crystal; symmetry; case; functional; remark; result
monoclinic Zr3Zn4In2; C2/m, #12; -; DFT (PBEsol); without LO-TO splitting; top zone-centre optical mode 236 cm^-1
orthorhombic WSi3C4; Fmm2, #42; -; r²SCAN+rVV10; doubtful: the cells may be in different spin or electronic states, so their differences needn't come from the stated change; density of states within about 0.4 eV of the Fermi energy 0.499 states/eV per atom
orthorhombic InBi3S2SeTe3; Imm2, #44; -; MACE-MPA-0 (machine-learned potential); doubtful: the cell and its end members may not have kept one structure; formation energy referenced to the Imm2 phases of In4S2SeTe3 and Bi4S2SeTe3 8.524 meV/atom
rock-salt InAs; Fm-3m; Cd substituting for In, 1 in 16; DFT (PBEsol); -; "unit-cell edge length a 5.648 Å; average distance from the dopant site to its 6 nearest neighbors 2.833 Å; ΔV_atom/V_atom -0.414 %"
Hf3S2Se3Te; Cm; sheet, 1 layer; optB86b-vdW; doubtful: it includes the strain energy of another functional's geometry; E_f -1.3 eV per atom
YTl2InBr6; R3; Cd substituting for In, 1 in 4; PET-OMat-S (machine-learned potential); -; energy of substitution 1.0 eV
hexagonal ScPt3Al2; P6_3/mmc, #194; -; DFT (r2SCAN); -; E_f -1.3 eV per atom
tetragonal WMo2Co2; I4mm, #107; -; r²SCAN+rVV10; -; "density of states within about 0.2 eV of the Fermi energy 0.524 states/eV per atom; spin polarisation in the vicinity of the Fermi level -43.61 %; max. atomic spin moment ms 1.303 μ_B"
hexagonal Sc6RuSe2; P-62m, #189; -; MS-B86bl; -; E_f -0.8 eV per atom
rhombohedral HfGe4SiN8; R3m, #160; neutral germanium vacancy (VGe) (4-fold site), supercell size: 28 atoms; DFT (PBEsol); doubtful: the run may have ended in a false, metastable or unconverged electronic or spin state; "total spin magnetic moment of the cell 0.457 μ_B; max. atomic spin moment ms 0.237 μ_B"
Cu3SiTe4; I-42m; Li substituting for Cu (site 2 of 2), 1 in 12; SevenNet-0 (machine-learned potential); -; energy of substitution -1.1 eV
triclinic Ba2Mg3Si4; P-1, #2; zirconium-for-barium substitution (ZrBa) (14-fold site), 1-in-8 replacement; DFT (PBEsol); -; density of states within about 0.4 eV of the Fermi energy 0.365 states/eV per atom
(001)-oriented cubic SrCuGe surface; P2_13, #198; 9.7 Å slab; DFT (PBEsol); -; "⟨dNN⟩ 2.568 Å; extent of the slab's atomic coordinates along the surface normal 8.189 Å; min. internuclear distance 2.273 Å"
rhombohedral dithallium oxide (Tl2O); R-3m, #166; neutral thallium vacancy (VTl) (site 1 of 2), supercell size: 24 atoms; mTASK; -; "total spin magnetic moment of the cell 1.009 μ_B; max. atomic spin moment ms 0.190 μ_B"
cubic Y12Ni6Sn; Im-3, #204; neutral antisite tin on the nickel sublattice (SnNi), supercell size: 38 atoms; hybrid DFT (HSE06); -; density of states within about 0.4 eV of the Fermi energy 0.566 states/eV per atom
Ta2CrC3; P-3m1; Cu substituting for Cr, 1 in 8; DFT (r2SCAN); -; "unit-cell edge length a 3.135 Å; c-axis length 14.85 Å; average distance from the dopant site to its 6 nearest neighbors 2.202 Å; ΔV_atom/V_atom 0.172 %"